Calculations on hexagonal tantalum diboride (-3% equibiaxial strain in (112̄0)) with PET-MAD-S 1.6 (machine-learned potential) yield an energy relative to the unstrained cell of 29.95 meV/atom and a mean in-plane stress, positive in tension of -18.24 GPa.